{"compound": "InGeTe3", "space_group": "R-3", "method": "r2SCAN+rVV10, averaged at 300 K", "mean hole mass [mₑ]": 0.52}
{"compound": "BiSCl", "space_group": "Pnma", "method": "r2SCAN, averaged at 300 K", "mean hole mass [mₑ]": 1.91}
{"compound": "Tl2CdBr8", "space_group": "P-3", "method": "r2SCAN, averaged at 300 K", "mean hole mass [mₑ]": 8.40}
{"compound": "HfSnO4", "space_group": "Pnc2", "method": "a calculation of effective masses (r2SCAN on HSE06's structure, without spin-orbit coupling)", "mean hole mass [mₑ]": 2.76, "density-of-states mass of the electrons [mₑ]": 0.46, "electron mass in the lightest direction [mₑ]": 0.36, "electron mass in the heaviest direction [mₑ]": 0.66, "electrons' distance to the next band at their edge [eV]": 2.40, "density-of-states mass of the holes [mₑ]": 6.29}
{"compound": "HgAsO3", "space_group": "P-31m", "method": "r2SCAN, averaged at 300 K", "mean hole mass [mₑ]": 0.80}
{"compound": "GaSeI", "space_group": "P3m1", "method": "r2SCAN+D4, averaged at 300 K", "mean hole mass [mₑ]": 1.47}
{"compound": "Tl3AsSe3", "space_group": "R3m", "method": "r2SCAN+rVV10, averaged at 300 K", "mean hole mass [mₑ]": 0.63}
{"compound": "NaCdP", "space_group": "Pnma", "method": "r2SCAN, averaged at 300 K", "mean hole mass [mₑ]": 0.69}